Simulation summary

1. orthorhombic Al8Ni2PtAg3Ir2 (Amm2, No. 38): SCAN+rVV10 (remark: doubtful: it includes the strain energy of another functional's geometry) energy of mixing from IrPt2NiAl4 and IrAg2NiAl4 in the I4mm structure -9.536 meV/atom